DFT results

AlB2-type hafnium diboride (P6/mmm, hexagonal), Br atom occupying a B lattice site (Br_B), 1 in every 16 substituted / WC (remark: doubtful: it includes the strain energy of another functional's geometry) / energy of substitution 9.61 eV
trititanium aluminide (Ti3Al) (P63/mmc, hexagonal), Ni atom occupying a Ti lattice site (Ni_Ti), 1 in every 18 substituted / DFT-PBEsol / energy of substitution 0.37 eV
Cd6STe5 (P3m1, trigonal), Ag atom occupying a Cd lattice site (Ag_Cd) (site 4 of 6), 1 in every 18 substituted / vdW-DF-cx (remark: doubtful: it includes the strain energy of another functional's geometry) / energy of substitution 1.20 eV
Pt2Cu2Al (R-3m, rhombohedral), Fe atom occupying a Pt lattice site (Fe_Pt), 1 in every 14 substituted / DFT-PBEsol / energy of substitution 0.03 eV
TiIr2RhAl4 (R-3m, rhombohedral), Ga atom occupying an Al lattice site (Ga_Al) (8-fold site), 1 in every 16 substituted / DFT-PBEsol (remark: not the ground state; doubtful) / energy of substitution 0.42 eV
zircon-type ZrSiO4, Mg atom occupying a Si lattice site (Mg_Si), 1 in every 6 substituted / DFT-HSE06 (remark: doubtful: it includes the strain energy of another functional's geometry) / energy of substitution 8.66 eV
TiAg3Zn12 (P4/mmm, tetragonal), Cd atom occupying an Ag lattice site (Cd_Ag) (site 1 of 2), 1 in every 6 substituted / SG4 (remark: doubtful: it includes the strain energy of another functional's geometry) / energy of substitution 0.57 eV
Ta3Mo4Cr (P4/mmm), Fe substituting for Cr, 1 in 4 / BEEF-vdW (remark: doubtful: it includes the strain energy of another functional's geometry) / energy of substitution 0.34 eV
Sb2AsS2 (C2/m, monoclinic), Au atom occupying a Sb lattice site (Au_Sb) (3-fold site), 1 in every 12 substituted / HSE06+D3(BJ) (remark: doubtful: it includes the strain energy of another functional's geometry) / energy of substitution 1.81 eV
WSTe (F-43m, cubic), Br atom occupying a S lattice site (Br_S), 1 in every 16 substituted / DFT-PBEsol / energy of substitution 0.86 eV
Co4Al13 (Pnnm, orthorhombic), Hg atom occupying an Al lattice site (Hg_Al) (site 8 of 15), 1 in every 78 substituted / SOGGA11 (remark: doubtful: it includes the strain energy of another functional's geometry) / energy of substitution 0.76 eV
Nb5As4 (I4/m, tetragonal), W atom occupying a Nb lattice site (W_Nb) (12-fold site), 1 in every 15 substituted / vdW-DF3-opt2 (remark: doubtful: it includes the strain energy of another functional's geometry) / energy of substitution 0.54 eV